First-principles data

Within DFT (PBEsol), hexagonal Ti<sub>5</sub>Si<sub>3</sub>C (space group No. 193) is found to have a volume of 13 Å^3/atom.